Calculated properties

1. HCOO on Mo(110) in the presence of preadsorbed acac (2.3 ligands/nm²), 1.75 nm² cell, acac: acetylacetonate: RPBE//rev-vdW-DF2 (remark: the same calculation in rev-vdW-DF2 missed its lab check on clean surfaces; the layer has a lower arrangement that the search missed) formation energy (against H2O(g), CH4(g) and H2(g)) 1.71 eV
2. CHCHN(ads) on NiAl(100) with Al termination: optB88-vdW//rev-vdW-DF2 (remark: the same calculation in rev-vdW-DF2 missed its lab check) formation energy (against CH4(g), NH3(g) and H2(g)) 0.78 eV
3. CCCH₂CH₂CH(O)CO/Ir(100): RPBE//rev-vdW-DF2 (remark: the same calculation in rev-vdW-DF2 missed its lab check) formation energy (against CH4(g), H2O(g) and H2(g)) 8.26 eV
4. CHCCHCHCC adsorbate on D0₂₃-type ZrAl₃(110), Al termination: r²SCAN+rVV10//rev-vdW-DF2 (remark: the same calculation in rev-vdW-DF2 missed its lab check) formation energy (against CH4(g) and H2(g)) 8.78 eV
5. Zn substituting for Hf near the a-HfO₂/a-InGaZnO₄ interface, 5.5 Å into amorphous HfO₂ from interface 2, site bonded to 7 O, EF at the VBM of amorphous InGaZnO₄, vs hcp Zn and hcp Hf: HSE (remark: one site in one model; a hybrid's energy for a metal is a doubtful reference; not checked against measurements) formation energy (charge 0) 9.12 eV, formation energy (charge -1) 11.36 eV, formation energy (charge -2) 12.70 eV
6. Ge vacancy near the SiO₂/Si₀.₅Ge₀.₅(001) interface (Si₀.₅Ge₀.₅ strained to Si), interface 2, 9.0 Å into the Si₀.₅Ge₀.₅, site coordinated by 2 Ge and 2 Si, Fermi level at the valence-band maximum of Si₀.₅Ge₀.₅, relative to Ge: HISS (remark: one site in one model; a nearby site is lower; a lower state of another sort isn't counted; not converged with the cell's size; not checked against measurements) formation energy (charge -2) 5.12 eV
7. cyclo[C(CH₃)N(CH₃)SiH₂N(CH₃)] on the mixed Ni/Si-terminated (010) surface of NiSi (b < a < c setting): r²SCAN+rVV10//rev-vdW-DF2 (remark: the same calculation in rev-vdW-DF2 missed its lab check) formation energy (against CH4(g), NH3(g), SiH4(g) and H2(g)) 2.06 eV
8. interstitial Cl in amorphous In-Zn oxide (In:Zn = 5:1), at a site where it rests at charge -1 as a chloride ion, with Cl bonded to In at 2.65 Å, In at 2.74 Å, In at 2.82 Å, In at 2.93 Å, Fermi level at the conduction band minimum, against ½Cl2: HSE (remark: a learned potential made the glass; not checked against measurements; one site in one model; includes a lasting rearrangement of the glass) formation energy (charge -1) 0.16 eV
9. TiSi₂ [Cmcm, orthorhombic], neutral Ti vacancy (V_Ti), element-rich limits at μi = μi(pure element) or where a vacancy formation energy reaches zero, other compounds neglected: optB86b-vdW on r²SCAN geometries (remark: not checked against measurements) formation energy (Ti-rich) 2.79 eV, formation energy (Si-rich) 1.09 eV
10. cyclo-CCCCHCHCH_ads at the Rh(100) surface: RPBE//rev-vdW-DF2 (remark: the same calculation in rev-vdW-DF2 missed its lab check) formation energy (against CH4(g) and H2(g)) 8.94 eV
11. Ti(CH3)Cp2 adsorbed on N/Ti-terminated TiN(100): optB88-vdW//rev-vdW-DF2 (remark: the same calculation in rev-vdW-DF2 missed its lab check) formation energy (against Ti(s), CH4(g) and H2(g)) 9.21 eV
12. an O vacancy near the interface of amorphous Al2O3 on ZnO(11-20), 0.5 Å into the amorphous Al2O3 from interface 1, at a site bonded to 2 Al + 1 Zn, Fermi level at the VBM of ZnO, against O2 molecules: HISS (remark: one site in one model; a lower structure may be missing; not checked against measurements) formation energy (charge +2) -2.00 eV
13. CH₂CHCH on the Al/Rh-terminated (110) surface of RhAl at an initial I coverage of 3.0 atoms nm⁻², supercell area of 1.01 nm²: rev-vdW-DF2 (remark: this method missed its lab check on clean surfaces) formation energy (against CH4(g) and H2(g)) 3.08 eV, change in adsorption energy from the clean surface (positive if weaker) -0.13 eV
14. interstitial oxygen close to the interface of SiO₂ with the (112̄0) face of 4H-SiC, 0.4 Å into the amorphous SiO2 from interface 2, bonded to 1 C + 2 Si at charge 0, bonded to 2 Si at charge -2, Fermi level at the VBM of 4H-SiC, against O2 molecules: r²SCAN (remark: one site in one model; not checked against measurements) formation energy (charge 0) 0.52 eV
15. adsorbed RuO₃(OH) on Al/Ru-terminated RuAl(110): optB88-vdW//rev-vdW-DF2 (remark: the same calculation in rev-vdW-DF2 missed its lab check) formation energy (against Ru(s), H2O(g) and H2(g)) -0.45 eV
16. Al(CH3)2 adsorbed on Al/Sc-terminated Al3Sc(111) precovered with 10.3 Sc per nm², 1.16 nm² cell: r²SCAN+rVV10//rev-vdW-DF2 (remark: the same calculation in rev-vdW-DF2 missed its lab check on clean surfaces) formation energy (against Al(s), CH4(g) and H2(g)) -0.39 eV, change in adsorption energy from the clean surface (positive if weaker) -0.72 eV